Simulation summary

| compound | symmetry | case | functional | result |
|---|---|---|---|---|
| Al4Cu2Ni3Pt | No. 156 | - | rMS-RPBEl | near-Fermi-level density of states (DOS, window half-width ≈ 0.4 eV) 0.479 states/eV per atom |
| VHf2C3 | No. 164 | B_C (next to 3 Hf and 3 V), sublattice concentration 1/12 | DFT (PBEsol) | near-Fermi-level density of states (DOS, window half-width ≈ 0.4 eV) 0.334 states/eV per atom |
| Pd8Rh | No. 139 | - | DFT (r2SCAN) | near-Fermi-level density of states (DOS, window half-width ≈ 0.4 eV) 1.722 states/eV per atom |
| Al9TaTi2 | No. 2 | Zn_Al (site 3 of 4), sublattice concentration 1/18 | DFT (r2SCAN) | near-Fermi-level density of states (DOS, window half-width ≈ 0.4 eV) 0.367 states/eV per atom |
| ordered W0.875Mo0.125 | No. 166 | - | r2SCAN+SOC | near-Fermi-level density of states (DOS, window half-width ≈ 0.4 eV) 0.419 states/eV per atom |
| Zr4PN2 | No. 63 | He_i^×, 28 atoms/cell | DFT (PBEsol) | near-Fermi-level density of states (DOS, window half-width ≈ 0.4 eV) 0.431 states/eV per atom |
| Y6BS5 | No. 12 | v_S^× (site 2 of 3), 36 atoms/cell | DFT (PBEsol) | near-Fermi-level density of states (DOS, window half-width ≈ 0.4 eV) 0.334 states/eV per atom |
| Hf4Co2SnSb | P-1 | - | AM05 | near-Fermi-level density of states (DOS, window half-width ≈ 0.4 eV) 0.770 states/eV per atom |
| Ni4PdSc | No. 216 | - | hybrid DFT (HSE06) | near-Fermi-level density of states (DOS, window half-width ≈ 0.4 eV) 0.665 states/eV per atom |
| A15 AuTa3 | - | Ag_Au, sublattice concentration 1/8 | SG4 | near-Fermi-level density of states (DOS, window half-width ≈ 0.4 eV) 1.118 states/eV per atom |
| Ba5SbP2 | Fmmm | As substituting for P, 1 in 8 | BEEF-vdW | near-Fermi-level density of states (DOS, window half-width ≈ 0.4 eV) 0.566 states/eV per atom |
| HfNiP | Pnma | neutral P vacancy, 24-atom cell | HSE12s | near-Fermi-level density of states (DOS, window half-width ≈ 0.4 eV) 0.382 states/eV per atom |
| GaFeMn2 | No. 225 | v_Mn^×, 32 atoms/cell | DFT (PBEsol) | near-Fermi-level density of states (DOS, window half-width ≈ 0.4 eV) 1.087 states/eV per atom; electron spin polarization in an energy window around E_F 27.86 %; net spin magnetic moment per cell 50.31 Bohr magnetons; largest atomic spin magnetic moment 2.540 Bohr magnetons |
| Ni2Mg | No. 227 | - | TM | near-Fermi-level density of states (DOS, window half-width ≈ 0.4 eV) 0.904 states/eV per atom |
| AlZnCoRh | No. 216 | Zn_Co^×, 32 atoms/cell | DFT (r2SCAN) | near-Fermi-level density of states (DOS, window half-width ≈ 0.4 eV) 0.359 states/eV per atom |
| tetragonal V2ZnO4 | - | Ga_V, sublattice concentration 1/8 | hybrid DFT (HSE06) | near-Fermi-level density of states (DOS, window half-width ≈ 0.4 eV) 0.000 states/eV per atom; net spin magnetic moment per cell 2 Bohr magnetons; largest atomic spin magnetic moment 1.624 Bohr magnetons |